Rh8Nb(110) (space group I4/mmm), 11.4-Å-thick slab
functional: HISS
vacuum work function: 4.76 eV